DFT results

Task: estimate the r2SCAN+rVV10 result for ScIrGe (space group Pnma).
Answer: calculated density 10.39 g/cm^3, ΔE vs. competing phases -72 meV per atom, cohesive energy of the solid 6.33 eV atom⁻¹ and density of states at the Fermi level 0.24 per eV per atom

Q: What does r2SCAN give for CsSb<sub>4</sub>F<sub>13</sub> (space group I-4, #82)?
A: The enthalpy of formation is -2.59 eV atom⁻¹.